According to transition-state theory on PBEsol with r2SCAN+rVV10's prefactor, a single tungsten adatom on Cu(100) whose surface layer is a quarter Zn (remark: not checked against measurements; the adatom is metastable, as it's lower once it enters or rearranges the surface; functionals disagree on its spin; the added element's arrangement is assumed; the prefactor is assumed, and may be tenfold off) has an atomic exchange rate per path, adatom with surface atom, at 25 °C of 370000 s⁻¹, an atomic exchange rate per path, adatom with surface atom, at 100 °C of 8.7e+06 s⁻¹, an atomic exchange rate per path, adatom with surface atom, at 250 °C of 3.2e+08 s⁻¹ and an atomic exchange rate per path, adatom with surface atom, at 400 °C of 2.3e+09 s⁻¹.